Calculated properties

Crystal & Case & Method & Remark & Adsorption energy of the intact molecule, negative when bound [eV] \\
\hline
dehydrated a-SiO₂ (1.4 free OH nm⁻², strained and exposed Si) & HfCl4 adsorbed on a full inhibitor layer of butanethiol (bound by BuSH → C4H9S* + H*; 0.7 per nm²), simulation cell cross-section 1.45 nm² & ωB97M-V//r2SCAN+rVV10 & not checked against measurements; one patch of a glass that a learned potential made; the slab has a lower form & -1.16 \\
amorphous Si₃N₄ with 4.3 NH₂ and 4.3 NH per 100 Å² of surface & (1-ethyl-1,4-cyclohexadiene)(ethylbenzene)ruthenium adsorbed on a full inhibitor layer of acetylacetone (enol) (bound by Hacac + NH2* → C5H7O2* + NH3; 3.4 per nm²), simulation cell cross-section 1.16 nm² & r2SCAN+rVV10 & not checked against measurements; crowded by its periodic images; one patch of a glass that a learned potential made; the slab has a lower form & -0.89 \\
bare W(110) & Si2Cl6 adsorbed on a full inhibitor layer of aniline (bound by aniline → C6H6N* + ½ H2; 2.0 per nm²), 1.48 nm² cell & optB88-vdW//r2SCAN+rVV10 & not checked against measurements & -2.16 \\
bare Ru(0001) surface & dichlorobis(cyclopentadienyl)hafnium adsorbed on a full inhibitor layer of bis(dimethylamino)dimethylsilane (bound by SiMe2(NMe2)2 → SiC6H17N2* + ½ H2; 1.9 per nm²), simulation cell cross-section 1.57 nm² & r2SCAN+rVV10 & not checked against measurements & -0.65 \\
clean TiN(100) & tetrakis(dimethylamido)zirconium adsorbed on a full inhibitor layer of aniline (bound by aniline → C6H6N* + ½ H2; 4.5 per nm²), less one molecule per cell,, simulation cell cross-section 1.78 nm² & rev-vdW-DF2//r2SCAN+rVV10 & not checked against measurements & -0.66 \\
bare Cu(111) & tetraisopropoxohafnium adsorbed, 1.48 nm² cell & optB88-vdW//r2SCAN+rVV10 & not checked against measurements & -1.70 \\
a-Al₂O₃ slab with 7.2 surface OH per nm² & (3-aminopropyl)triethoxysilane adsorbed, simulation cell cross-section 1.11 nm² & ωB97M-V//r2SCAN+rVV10 & not checked against measurements; crowded by its periodic images; one patch of a glass that a learned potential made; the slab has a lower form & -2.40 \\
a-TiO₂ slab with 4.1 surface OH per nm² & tetrakis(dimethylamido)hafnium adsorbed on a full inhibitor layer of ethanol (bound by EtOH + OH* → C2H5O* + H2O; 4.1 per nm²), less one molecule per cell,, simulation cell cross-section 1.46 nm² & optB88-vdW//r2SCAN+rVV10 & not checked against measurements; one patch of a glass that a learned potential made & -1.86 \\
bare Mo(110) surface & (cyclopentadienyl)trimethoxohafnium adsorbed, simulation cell cross-section 1.12 nm² & optB88-vdW//r2SCAN+rVV10 & not checked against measurements & -3.00 \\